{"compound": "Al2Rh3La", "space_group": "No. 191", "method": "r²SCAN", "formation energy [eV/atom]": -0.95}
{"compound": "ThNi2Ge2", "space_group": "I4/mmm", "system": "(103) surface", "method": "RPBE", "adsorption energy of H by RPBE [eV]": 0.01, "adsorption energy of N by RPBE [eV]": -0.53, "adsorption energy of H less that of N by RPBE [eV]": 0.54}